DFT results

DFT (r2SCAN) gives β-Pd3Mg in Pm-3m an electronic density of states near the Fermi level (within about 0.2 eV) of 0.891 states/eV per atom.